Simulation summary

monoclinic Co2Al9 [P21/c, monoclinic], neutral vacancy on the Co sublattice, Co-rich by DFT-r2SCAN → E_f 2.52 eV
rhombohedral PbB2O4 [R3c, rhombohedral], neutral vacancy on the O sublattice, O-rich by DFT-r2SCAN → E_f 5.53 eV
orthorhombic SrCe2O4 [Pnma, orthorhombic], neutral vacancy on the Sr sublattice, Sr-rich by DFT-r2SCAN → E_f 0.86 eV